compound & system & functional & remark & quadrupole coupling C_Q of ¹⁷O [MHz] \\
\hline
a-InGaZnO$_4$ (low density, 5.53 g/cc) & O atom (bonded to 2 In and 1 Ga; 3.34 Å from the defect) at interstitial H (charge -1; as a hydroxyl; nearest metals Zn at 2.3 Å, In at 2.6 Å, Zn at 2.9 Å, In at 2.9 Å and Ga at 2.9 Å) & HSE06 on r2SCAN geometries & such values missed their lab check; a learned potential made the glass; metals trap two of the electrons, and in HSE06 such forms are almost never as stable as charge +1 & 5.21 \\